Calculated properties

r2SCAN+rVV10 run on Br₃Ce₂O (C2/m, no. 12) finished: atomic volume = 27.3 Å³/atom
HSE06 run on Ca₃HfN₆Zr₂ (C2/m, no. 12), (112̄)-oriented surface, 3 N termination above Ca₃HfZr₂, from the bulk band edges finished: CBM depth below vacuum = 2.42 eV
HSE06 run on Li₃S₄TiTl (P4̄3m, no. 215), V_Ti defect (remark: further charges may be stable) finished: (+2/0) level relative to the valence band maximum = 1.63 eV, (+2/0) level's depth below the conduction band minimum = 1.98 eV, (0/-2) level relative to the valence band maximum = 2.56 eV, (0/-2) level's depth below the conduction band minimum = 1.04 eV, (-2/-4) level relative to the valence band maximum = 3.50 eV, (-2/-4) level's depth below the conduction band minimum = 0.10 eV
HSE06 run on IO₃ (diiodine hexaoxide) (P1̄, no. 2) finished: theoretical monolayer energy gap = 3.67 eV
r2SCAN run on ordered GaAs₀.₇₅P₀.₂₅ (P4̄3m, no. 215), (100)-oriented surface, a half-occupied layer of Ga termination above 2 As, from the bulk band edges finished: ionisation energy = 4.81 eV
r2SCAN run on Cu₄P₁₀Sn (R3m, no. 160), (022̄1)-oriented surface, a half-occupied layer of P termination above Cu₃P, from the bulk band edges finished: ionisation energy = 5.18 eV
r2SCAN+rVV10 with HSE06 band edges run on CdAlSbTe (R3m) finished: p-type pinning level above the valence band edge = 0.28 eV, n-type Fermi-level limit below the conduction band edge = 0.40 eV
r2SCAN run on Cu₂Sb₂Sr (P4/nmm, no. 129), (112)-oriented surface, CuSb termination above Sr₂Cu₂Sb₂ finished: tensile surface stress τ averaged over in-plane directions = 0.7 N/m
DD-RSH-CAM run on Ge₂O₆Zr (C2/c, no. 15), Ge_Zr defect finished: (+2/+1) level relative to the valence band maximum = 1.46 eV, (+2/+1) level's depth below the conduction band minimum = 6.73 eV, (+1/0) level relative to the valence band maximum = 2.31 eV, donor ionization energy (+1/0) = 5.89 eV, (0/-2) level relative to the valence band maximum = 6.47 eV, (0/-2) level's depth below the conduction band minimum = 1.73 eV
r2SCAN run on Ag₃AuF₁₂ (P1̄, no. 2), (010)-oriented surface, a half-occupied layer of F termination above Ag₂F₂ (remark: The work function lies outside the usual range, so it may be wrong) finished: work function Φ = 7.53 eV
r2SCAN run on cryolite-type sodium hexafluorogallate, (101̄)-oriented surface, F termination above F, F and Na finished: theoretical energy gap at the surface = 5.13 eV
r2SCAN+U run on double perovskite Ca₂FeO₆Sb, (101̄)-oriented surface, 2 O termination above O finished: surface energy γ = 1.39 J/m^2